Simulation summary

| Crystal | Symmetry | Case | Functional | Result |
|---|---|---|---|---|
| BaCuP | #194 | (11-20) surface, 4.1 Å thick film | DFT-PBE | ionisation energy 2.4 eV |
| SSe3Sn2 | #11 | two-dimensional crystal, 2 monolayers | PBE0@PBE | calculated VBM–CBM gap 2.2 eV |
| O6SnSr2Ti | #87 | neutral Va_{O} (4-fold site), 30-atom simulation cell, with respect to the elemental phases | DFT-PBE | defect formation enthalpy ΔHf 3.6 eV |
| In6Te2Se3S | Cm | - | PBE+D3(BJ) | directionally averaged hole effective mass (harmonic mean) 0.150 m_0 |